DFT results

r2SCAN + defect scattering theory gives the S_i defect in Nb (space group Im-3m, no. 229) a residual resistivity in the dilute limit of 7.83 μΩ cm per at.%.

r2SCAN+rVV10 gives perovskite-phase BaTiO3 (epitaxial (001) film at -1% misfit strain, monoclinic Cm) (remark: not checked against measurements; functionals give different space groups) a strain energy relative to the stress-free cell of 4.4 meV per formula unit and a mean in-plane stress (positive if tensile) of -1.2 GPa.